Q: What does PBEsol give for TiWAs2 in No. 44 (+1% biaxial strain parallel to (010), zero out-of-plane strain)?
A: The energy relative to the unstrained cell is 3.447 meV/atom and the mean in-plane stress, positive in tension is 3.574 GPa.

Task: estimate the PET-OMAD-S (machine-learned potential) result for GaAlO3 in R3c (-0.75% biaxial strain in the (10-10) plane).
Answer: energy relative to the unstrained cell 1.309 meV/atom and mean in-plane stress, positive in tension -3.150 GPa

Q: What does PET-OMAD-S (machine-learned potential) give for ScGa3O6 in Cm (+3% biaxial strain in the (001) plane)?
A: The energy relative to the unstrained cell is 11.47 meV/atom and the mean in-plane stress, positive in tension is 5.651 GPa.

Task: estimate the SevenNet-l3i5 (machine-learned potential) result for HfZr3C4 in C2/m (+1.5% biaxial strain in the (010) plane).
Answer: energy relative to the unstrained cell 8.398 meV/atom and mean in-plane stress, positive in tension 6.727 GPa

Task: estimate the SevenNet-0 (machine-learned potential) result for a sheet of cadmium(II) iodide (-3% in-plane biaxial strain).
Answer: energy relative to the unstrained cell 9.622 meV/atom and mean in-plane stress, positive in tension -1.016 N/m

Task: estimate the PET-MAD-S 1.6+D3(BJ) (machine-learned potential) result for tungsten triselenide in No. 130 ((001) in-plane biaxial strain of -1.5%) (remark: doubtful: it relaxed to a cell whose proportions differ from the given one's by over 8%).
Answer: energy relative to the unstrained cell 5.606 meV/atom and mean in-plane stress, positive in tension -2.166 GPa

Q: What does vdW-DF give for ordered Ga0.75Al0.25N in No. 215 ((001) in-plane biaxial strain of +1.6%)?
A: The energy relative to the unstrained cell is 4.120 meV/atom and the mean in-plane stress, positive in tension is 3.465 GPa.

Q: What does SevenNet-0 (machine-learned potential) give for K2NiF4-type distrontium stannate in No. 139 (+2.4% biaxial strain parallel to (100), zero out-of-plane strain)?
A: The energy relative to the unstrained cell is 15.09 meV/atom and the mean in-plane stress, positive in tension is 6.186 GPa.

Task: estimate the Stillinger-Weber (force field) result for Zn3HgSe4 in Pm (-0.5% biaxial strain in the (010) plane).
Answer: energy relative to the unstrained cell 0.401 meV/atom and mean in-plane stress, positive in tension -0.543 GPa

Q: What does PBE give for Ni2Cu3 in No. 12 ((001) in-plane biaxial strain of -2.4%)?
A: The energy relative to the unstrained cell is 10.50 meV/atom and the mean in-plane stress, positive in tension is -6.147 GPa.

Q: What does SevenNet-l3i5+D3(BJ) (machine-learned potential) give for ordered In0.4Al0.6As in No. 5 ((001) in-plane biaxial strain of +1%)?
A: The energy relative to the unstrained cell is 1.480 meV/atom and the mean in-plane stress, positive in tension is 0.947 GPa.

Q: What does PBEsol+U give for HfTiZr2O8 in I-42m (+1.5% biaxial strain in the (001) plane)?
A: The energy relative to the unstrained cell is 7.628 meV/atom and the mean in-plane stress, positive in tension is 7.331 GPa.

Q: What does PET-OMat-S (machine-learned potential) give for Ti2AgIn in No. 99 (uniaxially strained by -1% along [100])?
A: The energy relative to the unstrained cell is 0.128 meV/atom and the uniaxial stress, positive in tension is -0.198 GPa.

Q: What does PBEsol give for ordered Ge1.5Si1.5N4 in No. 9 (-1.5% biaxial strain parallel to (100), zero out-of-plane strain)?
A: The energy relative to the unstrained cell is 7.997 meV/atom and the mean in-plane stress, positive in tension is -7.376 GPa.

Task: estimate the PET-OMat-S+D3(BJ) (machine-learned potential) result for SnMoS4 in P-6m2 (+1.5% uniaxial strain along [0001]).
Answer: energy relative to the unstrained cell 0.700 meV/atom and uniaxial stress, positive in tension 0.713 GPa

Q: What does PET-MAD-S 1.6 (machine-learned potential) give for Ag3AuCu2Sn2 in No. 6 ((010) in-plane biaxial strain of +3%)?
A: The energy relative to the unstrained cell is 5.618 meV/atom and the mean in-plane stress, positive in tension is 1.416 GPa.